{"compound": "Ti5Si3", "space_group": "P63/mcm", "method": "optB86b-vdW on r²SCAN geometries", "E_form [eV atom⁻¹]": -0.78, "measured": "formation enthalpy = -579 kJ/mol, or -0.75 eV/atom (hexagonal)"}
{"compound": "monoclinic ZrO2", "system": "Re-on-Zr substitution (Re(Zr))", "method": "DD-RSH-CAM", "Re–O nearest-neighbour bond length for charge 0 [Å]": 1.96, "magnitude of the Re displacement from its lattice site for defect charge 0 [Å]": 0.25, "Re–O nearest-neighbour bond length for charge -1 [Å]": 2.00, "magnitude of the Re displacement from its lattice site for defect charge -1 [Å]": 0.24}
{"compound": "amorphous SiO2 surface bearing 4.1 OH groups per nm²", "system": "MoCl5 adsorbed on a full inhibitor layer of acetic acid (bound by AcOH + OH* → C2H3O2* + H2O; 3.4 per nm²), 10 Pa gas pressure, 1.45 nm² cell", "method": "transition-state theory on rev-vdW-DF2//r²SCAN+rVV10", "remark": "not checked against measurements; one patch of a glass that a learned potential made; the slab has a lower form; with estimated vibrations", "lg θeq for molecular adsorption at 400 °C, with no reactions considered": -6.5}
{"compound": "gas-phase dissociative ionization e⁻ + AlMe3(PH3) → AlMe3⁺ + PH3 + 2 e⁻", "method": "r²SCAN-D4//ωB97X-D3(BJ)", "remark": "not checked against measurements", "thermochemical threshold Eth(0 K) [eV]": 9.11}
{"compound": "ferroelectric orthorhombic HfO2", "system": "C-on-O substitution (C(O)), 4a Wyckoff site, 4 Hf + 3 O neighbours at a mean 2.33 Å, growth conditions most favourable to the defect, Δμ_C = 0 eV, Δμ_O = -4.59 eV", "method": "r²SCAN with HSE06 band edges", "remark": "an unsure finite-size correction; not checked against measurements", "formation energy at the VBM for charge state +6 [eV]": -10.46, "formation energy at the VBM for charge state +5 [eV]": -7.82}
{"compound": "Zn(NH2OH)(H2O)5²⁺ (aq)", "system": "octahedral, singlet, ligand bound by 1 amine N, protonated at O on N; ligand, in any protonation state: hydroxylamine", "method": "ωB97M-V/SMD//B3LYP-D4 with no outer waters", "remark": "a structure keeps a stray imaginary mode", "HOMO eigenvalue [eV]": -11.294, "lowest unoccupied MO energy (orbital may be spatially diffuse) [eV]": 0.426, "implicit solvation energy [kJ/mol]": -867.9, "electric dipole moment with respect to the center of mass [D]": 1.39}
{"compound": "W(110), with half a layer of O in threefold hollows (2×1)", "system": "etch step *W + *OH + HF(g) → *W-F + H2O(g) (HF turning OH into H2O; once the site has reacted with 1 HF), 1.13 nm^2 surface supercell", "method": "r²SCAN+rVV10", "remark": "not checked against measurements; a better way to the gas may need less", "energy of the desorbed gaseous product relative to its adsorbed state [eV]": 1.17}
{"compound": "Ru(0001), with a quarter layer of O in hcp hollows (2×2) versus amorphous HfO2 with 6.7 OH per nm²", "system": "initial uptake of MoO2Cl2 with no inhibitor, gas-phase precursor at a pressure of 10 Pa", "method": "transition-state theory on rev-vdW-DF2//r²SCAN+rVV10 (no better than guessing on published processes)", "remark": "this method missed its lab check on sticking probabilities; first steps on ideal surfaces, not a film's selectivity; one patch of a glass that a learned potential made; this approach missed its lab check on selectivity; uptake on O-covered Ru may be too high", "log10 of the uptake rate on O-covered Ru over that on HfO2 (250 °C)": 0.0, "log10 of the uptake rate on O-covered Ru over that on HfO2 (400 °C)": 0.0}
{"compound": "exchange reaction WF6(g) + Al(CH3)3(g) → W(CH3)F5(g) + Al(CH3)2F(g)", "method": "ωB97X-D3(BJ)", "change in entropy from reactants to products at 298 K and 1 bar [J/(mol K)]": 33.6, "ΔZPVE from reactants to products [kJ/mol]": 2.6}
{"compound": "O2 adsorbed on TiN(111), with a full layer of O in the places of the next N, and H on one O in three", "system": "coverage 1.08 per nm², intact", "method": "r²SCAN+rVV10", "remark": "not checked against measurements; an idealized termination; at best metastable, as a reacted form is lower in r2SCAN+rVV10; a bond of the surface opens", "adsorption energy, negative when adsorption is favourable [eV]": -2.37}
{"compound": "Mg at the coincidence interface of Cu(111) with Si-terminated 3C-SiC(111)", "system": "one solute atom per 0.72 nm², matched at 13:9 surface cells, rotated by 13.9°, SiC strained by -1.4% and -1.4%", "method": "DFT (r2SCAN)", "remark": "not checked against measurements; an idealized interface, with no sites tried inside the SiC; the conductor would break within itself first", "E_seg,FS (solute, bulk Cu substitutional site to Cu fracture surface, negative if bound) [eV]": -0.59}
{"compound": "gas-phase dissociative ionization e⁻ + Rh(Me-amd)(C2H4) → Rh(Me-amd)⁺ + C2H4 + 2 e⁻", "system": "Me-amd: N,N'-dimethylacetamidinato", "method": "ωB97M-V//ωB97X-D3(BJ)", "remark": "not checked against measurements", "thermochemical threshold Eth(0 K) [eV]": 8.15}